An O atom (bonded to 3 In and 1 Zn; 2.58 Å from the defect) at interstitial H (charge +1; as a hydroxyl; nearest metals Zn at 2.4 Å, In at 2.7 Å, In at 2.9 Å, Zn at 2.9 Å and In at 2.9 Å) in glassy InGaZnO4 was studied in r2SCAN meta-GGA (remark: not checked against measurements; a learned potential made the glass; includes a lasting rearrangement of the glass; without the cell's charged background, about 0.2 eV higher per unit of positive charge; with the core hole its sign may differ), where its initial-state oxygen 1s core-electron binding energy minus its mean value in the film without defects equals -0.17 eV and its initial-state ΔBE(O 1s) vs. the same atom without the defect equals 0.00 eV.
An O atom (neighbours Zn at 2.04 Å (which has 4 O), Zn at 2.05 Å (4 O), In at 2.11 Å (5 O), In at 2.16 Å (5 O); 2.51 Å from the defect) at an O vacancy holding two H (charge 0; as two H on metals; the missing O was bonded to 3 In and 1 Zn; nearest metals In at 2.0 Å, In at 2.5 Å, Zn at 2.5 Å, In at 2.7 Å and In at 2.8 Å) in amorphous In-Ga-Zn oxide (In:Ga:Zn = 5:1:3) was studied in r2SCAN meta-GGA (remark: not checked against measurements; a learned potential made the glass; includes a lasting rearrangement of the glass; with the core hole its sign may differ), where its initial-state oxygen 1s core-electron binding energy minus its mean value in the film without defects equals 0.33 eV and its initial-state ΔBE(O 1s) vs. the same atom without the defect equals 0.56 eV.
An O atom (bonded to 3 In; 2.71 Å from the defect) at interstitial H (charge -1; as H on metal; nearest metals In at 1.8 Å, In at 2.2 Å, Ga at 2.6 Å, In at 2.8 Å and In at 3.4 Å) in amorphous In-Ga-Zn oxide (In:Ga:Zn = 3:1:1) was studied in r2SCAN meta-GGA (remark: not checked against measurements; a learned potential made the glass; usually not the lowest form at this charge; includes a lasting rearrangement of the glass; without the cell's charged background, about 0.2 eV higher per unit of positive charge; with the core hole its sign may differ), where its initial-state oxygen 1s core-electron binding energy minus its mean value in the film without defects equals 0.00 eV and its initial-state ΔBE(O 1s) vs. the same atom without the defect equals 0.27 eV.
Within r2SCAN meta-GGA, an O atom (bonded to 2 In and 2 Ga; 3.09 Å from the defect) at an O vacancy holding one H (charge -1; as H on metal; the missing O was bonded to 2 Ga and 1 Zn; nearest metals In at 1.8 Å, Zn at 2.1 Å, Ga at 2.7 Å, In at 3.0 Å and Ga at 3.1 Å) in amorphous In-Ga-Zn oxide (In:Ga:Zn = 1:1:2) (remark: not checked against measurements; a learned potential made the glass; it may ionize in a larger cell; metals trap two of the electrons, and in HSE06 such forms are almost never as stable as charge +1; without the cell's charged background, about 0.2 eV higher per unit of positive charge; with the core hole its sign may differ) is found to have an initial-state oxygen 1s core-electron binding energy minus its mean value in the film without defects of 0.13 eV and an initial-state ΔBE(O 1s) vs. the same atom without the defect of -0.40 eV.
An O atom (bonded to 1 Ga and 3 Zn; 3.81 Å from the defect) at an O vacancy (charge +2; the missing O was bonded to 4 Zn; nearest metals Zn at 2.2 Å, Zn at 2.6 Å, Zn at 3.0 Å, Ga at 3.1 Å and Zn at 3.2 Å) in a-Ga-Zn-O (cation ratio Ga:Zn = 1:2) was studied in r2SCAN meta-GGA (remark: not checked against measurements; a learned potential made the glass; without the cell's charged background, about 0.2 eV higher per unit of positive charge; with the core hole its sign may differ), where its initial-state oxygen 1s core-electron binding energy minus its mean value in the film without defects equals 0.96 eV and its initial-state ΔBE(O 1s) vs. the same atom without the defect equals -0.08 eV.
An O atom (bonded to 3 In; 2.69 Å from the defect) at interstitial H (charge -1; as H on metal; nearest metals In at 1.9 Å, In at 1.9 Å, In at 2.7 Å, In at 2.7 Å and In at 3.4 Å) in glassy In2O3 was studied in r2SCAN meta-GGA (remark: not checked against measurements; a learned potential made the glass; usually not the lowest form at this charge; includes a lasting rearrangement of the glass; without the cell's charged background, about 0.2 eV higher per unit of positive charge; with the core hole its sign may differ), where its initial-state oxygen 1s core-electron binding energy minus its mean value in the film without defects equals -0.60 eV and its initial-state ΔBE(O 1s) vs. the same atom without the defect equals -0.07 eV.
Within r2SCAN meta-GGA, an O atom (bonded to 3 In and 1 Ga; 3.45 Å from the defect) at interstitial H (charge -1; as H on metal; nearest metals In at 1.8 Å, In at 2.0 Å, Ga at 2.8 Å, In at 3.0 Å and Ga at 3.7 Å) in amorphous In-Ga oxide (In:Ga = 3:1) (remark: not checked against measurements; a learned potential made the glass; usually not the lowest form at this charge; without the cell's charged background, about 0.2 eV higher per unit of positive charge; with the core hole its sign may differ) is found to have an initial-state oxygen 1s core-electron binding energy minus its mean value in the film without defects of 0.06 eV and an initial-state ΔBE(O 1s) vs. the same atom without the defect of -0.10 eV.
Within r2SCAN meta-GGA, an O atom (bonded to 4 Ga; 3.69 Å from the defect) at interstitial H (charge -1; as H on metal; nearest metals Ga at 1.5 Å, Ga at 2.9 Å, Ga at 2.9 Å, Ga at 3.0 Å and Ga at 3.3 Å) in glassy Ga2O3 (remark: not checked against measurements; a learned potential made the glass; usually not the lowest form at this charge; without the cell's charged background, about 0.2 eV higher per unit of positive charge; with the core hole its sign may differ) is found to have an initial-state oxygen 1s core-electron binding energy minus its mean value in the film without defects of 0.19 eV and an initial-state ΔBE(O 1s) vs. the same atom without the defect of -0.01 eV.
An O atom (bonded to 1 In and 2 Zn; 3.91 Å from the defect) at an O vacancy holding one H (charge +1; as H on metal; the missing O was bonded to 2 In and 2 Zn; nearest metals In at 2.0 Å, Zn at 2.2 Å, In at 2.3 Å, Zn at 2.6 Å and In at 3.4 Å) in amorphous indium gallium zinc oxide with an atomic ratio of In:Ga:Zn = 4:2:3 was studied in r2SCAN meta-GGA (remark: not checked against measurements; a learned potential made the glass; without the cell's charged background, about 0.2 eV higher per unit of positive charge; with the core hole its sign may differ), where its initial-state oxygen 1s core-electron binding energy minus its mean value in the film without defects equals -0.30 eV and its initial-state ΔBE(O 1s) vs. the same atom without the defect equals 0.04 eV.
Within r2SCAN meta-GGA, an O atom (bonded to 2 Ga and 1 Zn; 1.94 Å from the defect) at an O vacancy (charge +2; the missing O was bonded to 1 In, 1 Ga and 2 Zn; nearest metals Ga at 2.0 Å, Zn at 2.1 Å, Zn at 2.6 Å, In at 2.7 Å and Zn at 3.2 Å) in amorphous indium gallium zinc oxide with an atomic ratio of In:Ga:Zn = 1:1:4 (remark: not checked against measurements; a learned potential made the glass; includes a lasting rearrangement of the glass; without the cell's charged background, about 0.2 eV higher per unit of positive charge; with the core hole its sign may differ) is found to have an initial-state oxygen 1s core-electron binding energy minus its mean value in the film without defects of 0.67 eV and an initial-state ΔBE(O 1s) vs. the same atom without the defect of 0.66 eV.